r2SCAN+rVV10 gives initially bare Pt(111), after adsorbing 5.0 Cl per nm² (0.80 nm² cell) (remark: r2SCAN+rVV10's magnetism here may be an artefact; this method missed its lab check on level shifts) a work function of 5.61 eV and a change in work function from the unmodified surface of -0.18 eV.
rev-vdW-DF2 predicts that (CH3)3CN adlayer on Si-terminated TaSi2(10-12) (2.04 nm² surface supercell) has a work function (3.9 per nm²) of 3.40 eV and a mean Bader charge per adsorbate (3.9 per nm²) of -1.33 e.
RPBE on rescaled r2SCAN geometries predicts that a free-standing 0.56 nm diameter [111] nanowire of RuSi (space group Pm-3m) (10 atoms per repeat, as Ru5Si5) (remark: this method missed its lab check on elements' work functions) has a work function of 4.37 eV.
r2SCAN predicts that a freestanding 0.5 nm thick membrane with (111) surface orientation, made of titanium disilicide (space group Fddd, orthorhombic) (thickness of 8 atomic layers, both outermost layers Si, each 0.28 Å from the subsurface Si layer as cut, lattice parameters ordered a < b < c) (remark: this method missed its lab check on elements' work functions; partly reconstructed from the ideal cut) has a work function of 4.75 eV.
RPBE on rescaled r2SCAN geometries gives a freestanding 0.64 nm thick membrane with (110) surface orientation, made of IrAl (space group Pm-3m, cubic) (3 atomic layers thick, top surface covered by an ordered nitrogen overlayer at 7.9 atoms nm⁻²) (remark: this method missed its lab check on elements' work functions) a work function (mean of the top and bottom faces) of 5.33 eV.
r2SCAN+rVV10 predicts that initially bare Ag(100), after adsorbing 9.0 Cl per nm² (1.33 nm² cell) (remark: a rebuilt layer, which a real surface needn't reach; this method missed its lab check on level shifts) has a work function of 5.89 eV and a change in work function from the unmodified surface of 1.62 eV.
rev-vdW-DF2//r2SCAN+rVV10 predicts that O adsorbed on clean TiN(100), coverage 8.4 nm⁻² (surface unit cell of 0.71 nm²) (remark: a rebuilt layer, which a real surface needn't reach; the slab may be too thin) has a work function of 5.58 eV and a change in work function from the unmodified surface of 2.39 eV.
PBEsol on rescaled r2SCAN geometries gives a free-standing 1.01 nm diameter [100] nanowire of Mo (space group Im-3m) (16 atoms per repeat) (remark: this method missed its lab check on elements' work functions) a work function of 4.12 eV.
PBEsol on rescaled r2SCAN geometries gives a free-standing 1.24 nm thick (100) film of CoSi2 (space group Fm-3m) (9 atomic layers, both faces Si-terminated) (remark: this method missed its lab check on elements' work functions) a work function of 4.82 eV.
r2SCAN on rescaled PBEsol geometries predicts that a free-standing 0.61 nm diameter [2-1-10] nanowire of Co (space group P63/mmc) (7 atoms per repeat) (remark: this method missed its lab check on elements' work functions) has a work function of 4.32 eV.
r2SCAN predicts that a freestanding 0.57 nm thick membrane with (110) surface orientation, made of copper dialuminide (space group I4/mcm, tetragonal) (atomic layers: 5, termination: Al on both faces, as-cut spacing to next Al layer: 1.35 Å) (remark: this method missed its lab check on elements' work functions) has a work function of 4.48 eV.
rev-vdW-DF2 predicts that N(CH3)2 adlayer on Si-terminated Mo5Si3(110) (1.01 nm² surface supercell) has a work function (4.0 per nm²) of 3.56 eV, a mean Bader charge per adsorbate (4.0 per nm²) of -0.61 e, a work function (5.0 per nm²) of 3.37 eV, a mean Bader charge per adsorbate (5.0 per nm²) of -0.63 e, a work function (6.0 per nm²) of 3.42 eV and a mean Bader charge per adsorbate (6.0 per nm²) of -0.61 e.